Formula; Symmetry; Theory; Result
Sr7Mg16NiO24; #1; PBE0; energy of formation -2.6 eV/atom
TaW7; #123; BEEF-vdW; volume 16 Å³/atom